DFT results

Task: estimate the HSE06 result for lithium cobalt arsenate (space group P21/m).
Answer: calculated direct band gap 4.09 eV

Task: estimate the GW (G0W0@HSE06) result for Hg4BeSe5 (space group I-4).
Answer: calculated direct band gap 0.84 eV, quasiparticle residue at the top of the valence band 0.76, Z_CBM 0.79, calculated energy gap including spin-orbit interaction 0.74 eV and calculated minimum vertical band gap in the presence of SOC 0.74 eV

Q: What does HSE06 give for Ba4 In2 S5 Se2 (space group P4/mbm)?
A: The calculated direct band gap is 3.13 eV and the calculated energy gap including spin-orbit interaction is 3.10 eV.

Q: What does HSE06 give for Ra3Si6O9N4 (space group P3)?
A: The calculated direct band gap is 5.91 eV, the calculated energy gap including spin-orbit interaction is 5.65 eV and the calculated minimum vertical band gap in the presence of SOC is 5.85 eV.